r2SCAN meta-GGA gives V_O defect in the interface region of a-Al$_2$O$_3$ on a-InGaZn$_4$O$_7$ (5.1 Å into the amorphous Al2O3 from interface 2, at a site bonded to 3 Al) (remark: one site in one model; one charge is only metastable; a lower structure may be missing; the same calculation in HSE06 missed its lab check) an ε(+2/+1) − E$_{VBM}$, a-InGaZn$_4$O$_7$ of 3.48 eV and an ε(+2/0) − E$_{VBM}$, a-InGaZn$_4$O$_7$ of 3.06 eV.